DFT results

compound  symmetry  theory  average high-frequency dielectric constant  lowest zone-center optical phonon frequency (negative if imaginary) [cm^-1]
MgCl2  P42/mnm  DFT-PBEsol  3.068  11.18